Simulation summary

1. amorphous HfO2 on amorphous InGaZn4O7, model's 5 O atoms bonded to two In and two Zn in the amorphous InGaZn4O7 in a stack: PBEsol on HSE06 geometries (remark: atoms' shifts narrowly missed their lab check; one small model of the interface) site-averaged O 1s XPS binding energy shift from the mean peak position inside the amorphous InGaZn4O7 (initial-state approximation) -0.24 eV, lowest initial-state O 1s BE shift with respect to the average line position inside the a-InGaZn4O7 -0.41 eV, O 1s ΔBE_max (initial state, vs. a-InGaZn4O7 interior mean) -0.03 eV
2. amorphous InGaZnO4 with a low mass density of 4.75 g cm⁻³, 12 O atoms (those within 4 Å of the defect) at an O vacancy holding one H (charge -1; as H on metal; the missing O was bonded to 3 In; nearest metals In at 2.0 Å, In at 2.2 Å, In at 2.3 Å, Ga at 3.2 Å and Zn at 3.6 Å): r2SCAN meta-GGA (remark: not checked against measurements; a learned potential made the glass; it may ionize in a larger cell; metals trap two of the electrons, and in HSE06 such forms are almost never as stable as charge +1; without the cell's charged background, about 0.2 eV higher per unit of positive charge) average initial-state O 1s BE shift vs. the same atoms in the defect-free cell -0.09 eV
3. amorphous Ga-Zn-O with Ga:Zn = 1:1, 17 O atoms (those within 4 Å of the defect) at an O vacancy holding one H (charge -1; as H on metal; the missing O was bonded to 2 Ga and 2 Zn; nearest metals Ga at 1.3 Å, Zn at 1.8 Å, Zn at 2.1 Å, Zn at 3.2 Å and Zn at 3.4 Å): r2SCAN meta-GGA (remark: not checked against measurements; a learned potential made the glass; metals trap two of the electrons, and in HSE06 such forms are almost never as stable as charge +1; without the cell's charged background, about 0.2 eV higher per unit of positive charge) average initial-state O 1s BE shift vs. the same atoms in the defect-free cell -0.13 eV
4. amorphous In-Ga-Zn oxide (In:Ga:Zn = 4:2:3), 11 non-hydroxyl O atoms (those within 4 Å of the defect) at interstitial H (charge +1; as a hydroxyl; nearest metals Ga at 2.4 Å, Zn at 2.5 Å, In at 2.5 Å, Zn at 2.7 Å and In at 2.7 Å): r2SCAN meta-GGA (remark: not checked against measurements; a learned potential made the glass; without the cell's charged background, about 0.2 eV higher per unit of positive charge) average initial-state O 1s BE shift vs. the same atoms in the defect-free cell 0.11 eV
5. amorphous Ga2O3, 12 O atoms (those within 4 Å of the defect) at an O vacancy (charge +2; the missing O was bonded to 3 Ga; nearest metals Ga at 2.1 Å, Ga at 2.1 Å, Ga at 2.3 Å, Ga at 2.7 Å and Ga at 3.1 Å): r2SCAN meta-GGA (remark: not checked against measurements; a learned potential made the glass; without the cell's charged background, about 0.2 eV higher per unit of positive charge) average initial-state O 1s BE shift vs. the same atoms in the defect-free cell 0.36 eV
6. amorphous 4:1:1 indium-gallium-zinc oxide, 102 O atoms, defect-free, quenched sample 1: r2SCAN meta-GGA (remark: not checked against measurements; a learned potential made the glass) initial-state contribution to the oxygen 1s binding-energy shift, averaged over the 12 sites bonded to 2 indium and 1 gallium atoms and referenced to the average of all oxygen sites -0.22 eV, initial-state contribution to the oxygen 1s binding-energy shift, averaged over the 4 sites bonded to 2 indium and 2 gallium atoms and referenced to the average of all oxygen sites 0.40 eV, mean deviation of the initial-state 1s binding energy from the all-oxygen average for the 5 oxygen atoms bonded to 2 In, 1 Ga and 1 Zn 0.00 eV, initial-state contribution to the oxygen 1s binding-energy shift, averaged over the 4 sites bonded to 2 indium and 1 zinc atoms and referenced to the average of all oxygen sites -0.46 eV, initial-state contribution to the oxygen 1s binding-energy shift, averaged over the 5 sites bonded to 2 indium and 2 zinc atoms and referenced to the average of all oxygen sites 0.20 eV, initial-state O 1s core-level shift (CLS) from the mean binding energy of all O sites, averaged over the 19 with 3 In nearest neighbours -0.23 eV
7. amorphous In-Zn-O with In:Zn = 1:5, 12 O atoms (those within 4 Å of the defect) at an O vacancy (charge +2; the missing O was bonded to 4 Zn; nearest metals Zn at 1.9 Å, Zn at 2.3 Å, Zn at 2.3 Å, Zn at 2.6 Å and Zn at 3.1 Å): r2SCAN meta-GGA (remark: not checked against measurements; a learned potential made the glass; without the cell's charged background, about 0.2 eV higher per unit of positive charge) average initial-state O 1s BE shift vs. the same atoms in the defect-free cell 0.14 eV
8. amorphous In-Ga-O with In:Ga = 1:1, 19 O atoms (those within 4 Å of the defect) at an O vacancy holding one H (charge -1; as H on metal; the missing O was bonded to 1 In and 2 Ga; nearest metals In at 1.5 Å, Ga at 1.7 Å, Ga at 2.7 Å, Ga at 3.5 Å and In at 3.7 Å): r2SCAN meta-GGA (remark: not checked against measurements; a learned potential made the glass; metals trap two of the electrons, and in HSE06 such forms are almost never as stable as charge +1; without the cell's charged background, about 0.2 eV higher per unit of positive charge) average initial-state O 1s BE shift vs. the same atoms in the defect-free cell -0.04 eV
9. amorphous In-Ga-O with In:Ga = 3:1, 12 O atoms (those within 4 Å of the defect) at interstitial H (charge -1; as H on metal; nearest metals In at 1.7 Å, Ga at 2.3 Å, In at 3.0 Å, Ga at 3.2 Å and Ga at 3.2 Å): r2SCAN meta-GGA (remark: not checked against measurements; a learned potential made the glass; the structure isn't a minimum in HSE06; usually not the lowest form at this charge; includes a lasting rearrangement of the glass; without the cell's charged background, about 0.2 eV higher per unit of positive charge) average initial-state O 1s BE shift vs. the same atoms in the defect-free cell 0.05 eV
10. monoclinic ZrO2(010) between TiN(001) electrodes with 5.5 more O per nm², model's 47 O atoms bonded to three Zr in the monoclinic ZrO2(010) in a stack: PBEsol on r²SCAN geometries (remark: atoms' shifts narrowly missed their lab check; one small model of the interface; the shift's zero is unsure by a few tenths of an eV) mean initial-state O 1s binding energy relative to its average 3 to 5.5 Å from the metal electrode in (010)-oriented monoclinic ZrO2 -0.21 eV, lowest initial-state ΔEB(O 1s) w.r.t. the mean EB of sites 3–5.5 Å from the metal in monoclinic ZrO2(010) -0.43 eV, maximum initial-state O 1s core-level shift relative to the mean line in monoclinic ZrO2(010) at 3 to 5.5 Å from the metal 0.03 eV
11. amorphous In-Zn-O with In:Zn = 1:1, 90 O atoms, defect-free, quenched sample 4: r2SCAN meta-GGA (remark: not checked against measurements; a learned potential made the glass) initial-state contribution to the oxygen 1s binding-energy shift, averaged over the 5 sites bonded to 1 indium and 2 zinc atoms and referenced to the average of all oxygen sites -0.37 eV, initial-state contribution to the oxygen 1s binding-energy shift, averaged over the 16 sites bonded to 1 indium and 3 zinc atoms and referenced to the average of all oxygen sites 0.13 eV
12. amorphous In-Ga-Zn oxide (In:Ga:Zn = 5:1:6), 20 non-hydroxyl O atoms (those within 4 Å of the defect) at an O vacancy holding two H (charge +2; as one H on metal and a hydroxyl; the missing O was bonded to 2 In and 1 Ga; nearest metals Ga at 1.7 Å, In at 2.1 Å, Zn at 3.2 Å, In at 3.3 Å and Zn at 3.4 Å): r2SCAN meta-GGA (remark: not checked against measurements; a learned potential made the glass; without the cell's charged background, about 0.2 eV higher per unit of positive charge) average initial-state O 1s BE shift vs. the same atoms in the defect-free cell 0.00 eV